First-principles data

1. tetragonal MnFe2AuN (manganese iron gold nitride) (P4/mmm): r2SCAN mean atomic volume 12.1 Å³/atom
2. monoclinic Sr2YNpS6 (strontium yttrium neptunium sulfide) (P2_1/c): r2SCAN+rVV10 mean atomic volume 25.5 Å³/atom